Simulation summary

| Compound | System | Functional | Remark | Result |
|---|---|---|---|---|
| free-standing α-Al2O3(0001) slab (corundum, R-3c) with 7 cation layers | indexed on a 4.8 × 4.8 × 13.0 Å cell, 2×2 cell, bare, doped with 1 Y for Al per 78 Å² cell, dopants in the second cation layer | LDA on r²SCAN+rVV10 geometries | not checked against measurements | solution energy (taking up bixbyite Y2O3 and giving off corundum) 2.209 eV per Y; Δ(E_vac,near − E_vac,far) on doping (faces near to and far from the dopants) -0.18 eV |
| slab model of the monoclinic ZrO2 (-111) surface (P21/c, free-standing, 6 cation layers) | bare slab, 2 Y_Zr + 1 V_O per 44 Å² cell, Y in the middle layers | one-shot HSE06 on r²SCAN+rVV10 orbitals and geometries | not checked against measurements | solution energy relative to bixbyite Y2O3 and monoclinic ZrO2 0.687 eV per Y |
| unsupported 6-cation-layer (001) slab cleaved from ferroelectric o-HfO2 (Pca21) | polar axis c, 1×2 cell, with 2 × (OH⁻ added on the positive face and H⁺ added on the negative face), doped with 1 Y for Hf and 1 interstitial H per 52 Å² cell, dopants in the middle layers | one-shot HSE06 on r²SCAN+rVV10 orbitals and geometries | not checked against measurements; includes a lasting rearrangement of the host | solution energy (taking up bixbyite Y2O3 and H2O and giving off monoclinic HfO2) 0.050 eV per Y |
| a free-standing (100) film of 6 cation layers cut from polar orthorhombic (Pca21) Hf0.5Zr0.5O2 | polar axis c, Hf and Zr in alternate planes, 1×2 cell, bare, doped with 2 Y for Hf and 1 O vacancy per 51 Å² cell, dopants in the outermost cation layer at the face with the lower vacuum level before doping | PBEsol on r²SCAN+rVV10 geometries | not checked against measurements; the doped film is only metastable | solution energy relative to bixbyite Y2O3 and monoclinic HfO2 0.082 eV per Y; doping-induced shift in the vacuum-level offset (high-E_vac side minus low-E_vac side, as assigned before doping) 1.17 eV |